First-principles data

harmonic transition-state theory on optB88-vdW//rev-vdW-DF2 gives CH₃O(a) → HCHO(a) + H(a) on IrAl(110)-Al/Ir (remark: the same calculation in rev-vdW-DF2 missed its lab check on barriers) a log10(kf/s⁻¹) at 200 °C of 2.2, a log10(kf/s⁻¹) at 300 °C of 4.0, a log10(kf/s⁻¹) at 400 °C of 5.2 and a log10 kb (s⁻¹ per site, unit coverages) at 300 °C of 4.6.

harmonic transition-state theory on rev-vdW-DF2 predicts that the bond scission of adsorbed SiF₂(CH₃)₂ that gives SiF(CH₃)₂* and F* on molybdenum (110) (remark: this method missed its lab check on barriers) has a log10(kf/s⁻¹) at 200 °C of 5.8, a log10(kf/s⁻¹) at 300 °C of 6.6, a log10(kf/s⁻¹) at 400 °C of 7.2, a log10 kb (s⁻¹ per site, unit coverages) at 300 °C of 2.6 and a common logarithm of the reaction probability per molecule striking the surface from the gas at 300 °C of -5.7.

harmonic transition-state theory on RPBE//rev-vdW-DF2 predicts that the reaction CHCHCHC* → CCHCHC* + H* on Rh(211) has a log10(kf/s⁻¹) at 200 °C of 7.7, a log10(kf/s⁻¹) at 300 °C of 8.7, a log10(kf/s⁻¹) at 400 °C of 9.4 and a log10 kb (s⁻¹ per site, unit coverages) at 300 °C of 7.5.

harmonic transition-state theory on r2SCAN+rVV10//rev-vdW-DF2 gives cyclo[CCCHCHCH](ads) → CCHCHCHC(ads) on the Al-terminated (110) surface of Al₃Ta (remark: the same calculation in rev-vdW-DF2 missed its lab check on barriers) a log10(kf/s⁻¹) at 200 °C of 4.7, a log10(kf/s⁻¹) at 300 °C of 6.2, a log10(kf/s⁻¹) at 400 °C of 7.2 and a decadic logarithm of the backward rate coefficient in s⁻¹ at 300 °C of 9.3.

harmonic transition-state theory on optB88-vdW//rev-vdW-DF2 gives the elementary step H* + Ti(CH₃CH(CH₂)CH₃)I3* → CH₃CH(CH₃)CH₃* + TiI₃* on Al₃Ti(110) (Al termination) (remark: the same calculation in rev-vdW-DF2 missed its lab check on barriers; the path may rise further; only an estimate, as no saddle converged) a common logarithm of the rate constant of the forward reaction in s⁻¹ per site, at 200 °C and unit coverages of 5.5, a common logarithm of the rate constant of the forward reaction in s⁻¹ per site, at 300 °C and unit coverages of 6.9, a common logarithm of the rate constant of the forward reaction in s⁻¹ per site, at 400 °C and unit coverages of 7.9 and a log10 kb (s⁻¹ per site, unit coverages) at 300 °C of 0.1.

harmonic transition-state theory on RPBE//rev-vdW-DF2 predicts that IrO* + * → Ir* + O* on Ir(111), with * a surface site (remark: a much lower path may exist) has a log10(kf/s⁻¹) at 200 °C of -8.9, a log10(kf/s⁻¹) at 300 °C of -5.2, a log10(kf/s⁻¹) at 400 °C of -2.6 and a log10 kb (s⁻¹ per site, unit coverages) at 300 °C of 6.8.

harmonic transition-state theory on RPBE//rev-vdW-DF2 predicts that the elementary step *SiBrCl₂ → *SiCl₂ + *Br on the Si/Ti-terminated (131) facet of TiSi₂ (C54 structure, a < b < c) has a log10(kf/s⁻¹) at 200 °C of 12.2, a log10(kf/s⁻¹) at 300 °C of 12.3, a log10(kf/s⁻¹) at 400 °C of 12.3 and a log10 kb (s⁻¹ per site, unit coverages) at 300 °C of 2.8.

harmonic transition-state theory on optB88-vdW//rev-vdW-DF2 predicts that CH₃CH(O)CH₂NCH₂* dissociation to CH₃CH(O)CH₂NCH* + H* on Ni-terminated δ-Ni₂Si(100) (cell axes ordered b < a < c) (remark: the same calculation in rev-vdW-DF2 missed its lab check on barriers) has a log10(kf/s⁻¹) at 200 °C of 7.8, a log10(kf/s⁻¹) at 300 °C of 8.6, a log10(kf/s⁻¹) at 400 °C of 9.2 and a log10 kb (s⁻¹ per site, unit coverages) at 300 °C of 9.4.

harmonic transition-state theory on RPBE//rev-vdW-DF2 predicts that the reaction Mo(NH3)F* → Mo(NH2)F* + H* on Mo/N-terminated β-Mo2N(001) has a log10(kf/s⁻¹) at 200 °C of 4.6, a log10(kf/s⁻¹) at 300 °C of 5.8, a log10(kf/s⁻¹) at 400 °C of 6.7 and a log10 kb (s⁻¹ per site, unit coverages) at 300 °C of -1.9.

harmonic transition-state theory on rev-vdW-DF2 gives the elementary step Me-amd_ads + H₂O_ads → HMe-amd_ads + OH_ads on the (0001) facet of Ru (HMe-amd: N,N'-dimethylacetamidine, Me-amd: N,N'-dimethylacetamidinate) (remark: this method missed its lab check on barriers) a common logarithm of the rate constant of the forward reaction in s⁻¹ per site, at 200 °C and unit coverages of 9.6, a common logarithm of the rate constant of the forward reaction in s⁻¹ per site, at 300 °C and unit coverages of 9.8, a common logarithm of the rate constant of the forward reaction in s⁻¹ per site, at 400 °C and unit coverages of 9.8 and a log10 kb (s⁻¹ per site, unit coverages) at 300 °C of 10.7.

harmonic transition-state theory on RPBE//rev-vdW-DF2 predicts that the reaction SiHCl* → SiCl* + H* on Ru/Si-terminated CsCl-type RuSi(110) has a log10(kf/s⁻¹) at 200 °C of 10.0, a log10(kf/s⁻¹) at 300 °C of 10.6, a log10(kf/s⁻¹) at 400 °C of 11.0 and a log10 kb (s⁻¹ per site, unit coverages) at 300 °C of 10.2.

harmonic transition-state theory on rev-vdW-DF2 gives the bond scission of adsorbed ZnF₂ that gives ZnF* and F* on tungsten (110) (remark: this method missed its lab check on barriers; an adsorbate has partly split; no saddle, as the path falls straight to the products) a log10(kf/s⁻¹) at 200 °C of 12.0, a log10(kf/s⁻¹) at 300 °C of 12.0 and a log10(kf/s⁻¹) at 400 °C of 12.0.

harmonic transition-state theory on rev-vdW-DF2 gives the elementary step SiH₃I* → SiH₂I* + H* on the Si-terminated (011) surface of IrSi (axes b < a < c) (remark: this method missed its lab check on barriers; the saddle has no imaginary mode on a rigid slab; it probably has a faster way to split; the saddle is mainly another motion than the bond's breaking) a log10(kf/s⁻¹) at 200 °C of 12.2, a log10(kf/s⁻¹) at 300 °C of 12.2, a log10(kf/s⁻¹) at 400 °C of 12.2, a log10 kb (s⁻¹ per site, unit coverages) at 300 °C of -1.9 and a common logarithm of the reaction probability per molecule striking the surface from the gas at 300 °C of 0.0.

harmonic transition-state theory on optB88-vdW//rev-vdW-DF2 predicts that the reaction Ni(tmeda)Cl2* → Ni(CH3N(CH3)CH2CHN(CH3)CH3)Cl2* + H* on Si-terminated NiSi2(111) (tmeda: tetramethylethylenediamine) (remark: the same calculation in rev-vdW-DF2 missed its lab check on barriers; a much lower path may exist; it probably has a faster way to split) has a log10(kf/s⁻¹) at 200 °C of -13.8, a log10(kf/s⁻¹) at 300 °C of -9.0, a log10(kf/s⁻¹) at 400 °C of -5.6, a log10 kb (s⁻¹ per site, unit coverages) at 300 °C of -3.0 and a common logarithm of the reaction probability per molecule striking the surface from the gas at 300 °C of -10.9.

harmonic transition-state theory on r2SCAN+rVV10//rev-vdW-DF2 predicts that the reaction CH3Cl* → CH3* + Cl* on Si-terminated tetragonal WSi2(112) (remark: the same calculation in rev-vdW-DF2 missed its lab check on barriers) has a log10(kf/s⁻¹) at 200 °C of 5.0, a log10(kf/s⁻¹) at 300 °C of 6.2, a log10(kf/s⁻¹) at 400 °C of 7.0, a log10 kb (s⁻¹ per site, unit coverages) at 300 °C of -16.6 and a common logarithm of the reaction probability per molecule striking the surface from the gas at 300 °C of -4.9.

harmonic transition-state theory on optB88-vdW//rev-vdW-DF2 predicts that splitting of CH₃CH(CH₃)NCH* into CH₃CH(CH₃)N* + CH* on the mixed aluminum/nickel-terminated NiAl(110) surface (remark: the same calculation in rev-vdW-DF2 missed its lab check on barriers) has a log10(kf/s⁻¹) at 200 °C of 2.4, a log10(kf/s⁻¹) at 300 °C of 4.2, a log10(kf/s⁻¹) at 400 °C of 5.5 and a log10 kb (s⁻¹ per site, unit coverages) at 300 °C of 1.1.